| Crystal | System | Functional | Remark | Result |
|---|---|---|---|---|
| amorphous SiO$_{2}$ with an OH coverage of 4.1 nm⁻² | etch step (*O)2SiF(OH) + HF(g) + HF(g) → (*O)SiF2(OH) + *OH + HF(g) (HF breaking the Si-O back bond, with a second HF as the proton's relay), one Si at the site coordinated before the step to F at 1.59 Å and O at 1.59, 1.61 and 1.63 Å, 1.45 nm² simulation cell | HSE06-D3(BJ)//r2SCAN+rVV10 | r2SCAN+rVV10 missed its lab check on barriers; a better way to the gas may need less; one patch of a glass that a learned potential made; one site of one small amorphous model; the reference surface relaxed to a lower form; the surface is metastable, as it has a lower form | overall activation energy with desorption included, taken as the largest climb from any state to a later one 0.98 eV |
| Si(111) covered by 1 ML H (one per top Si atom) | etch step (*Si)SiH3 + H(g) → *Si• + SiH4(g) (H• breaking the last Si-Si back bond; once the site has reacted with 2 H2), cell area 1.15 nm² | rev-vdW-DF2//r2SCAN+rVV10 | r2SCAN+rVV10 missed its lab check on barriers; its electronic state is in doubt; no saddle was found; semilocal DFT tends to lower or remove radicals' barriers | overall activation energy with desorption included, taken as the largest climb from any state to a later one 0.24 eV |
| diffusion of subsurface N toward the Rh(111) surface | least tightly bound of 6 adsorbed N per cell (10.6 per nm²), returning to its most stable surface site from its most stable site up to 2.15 Å below, with the others kept on the surface | RPBE on rescaled rev-vdW-DF2 geometries | not checked against measurements; the saddle leads to a state with a displaced host atom | energy barrier for the entire pathway, neglecting zero-point vibrational energy 1.11 eV |
| inward diffusion of H at the stepped Ir(211) surface | the most weakly bound atom of an adsorbed layer of 9.6 H atoms/nm² (7 per cell), with the others left on the surface, from its most stable site on the surface to that up to 2.15 Å deep | BEEF-vdW on rescaled rev-vdW-DF2 geometries | not checked against measurements | energy barrier for the entire pathway, neglecting zero-point vibrational energy 1.30 eV |
| C diffusion into the stepped Mo(321) surface | carbon at 1.8 atoms per nm², moving from its lowest energy minimum at depths up to 2.15 Å to its lowest at depths of 2.15 to 4.3 Å | rev-vdW-DF2 | - | energy barrier for the entire pathway, neglecting zero-point vibrational energy 1.99 eV; zero-point vibrational energy (ZPVE) correction to the barrier height -0.03 eV; prefactor of the rate constant at 300 °C 8.7e+12 s⁻¹ |
| fluorinated monoclinic HfO2(-111), with 18.3 F per nm² | ligand transfer F* + AlCl(CH3)2 → CH3* + AlFCl(CH3), which hands CH3 to a top Hf atom (originally bonded to 5 F and 3 O; already with 1 CH3 in place of as many F), 1.31 nm² cell | r2SCAN+rVV10 | this method missed its lab check on barriers; a higher saddle may lie on the way; a lower path may exist; a surface atom is also pulled from its site; the barrier may be largely the molecule's release from another site; the product has a lower form; the starting surface has a lower form; the surface is metastable, as it has a lower form | overall activation energy with desorption included, taken as the largest climb from any state to a later one 2.86 eV |
| near-surface diffusion of atomic N into the Ru(0001) slab | adsorbed nitrogen at 10.5 atoms per nm² (6 per cell), only the most loosely bound atom leaving the adlayer, from its most favorable surface site to its most favorable site at most 2.15 Å below the surface | RPBE on rescaled rev-vdW-DF2 geometries | not checked against measurements; metastable, as a structure with two adatoms bonded lies lower | energy barrier for the entire pathway, neglecting zero-point vibrational energy 1.75 eV |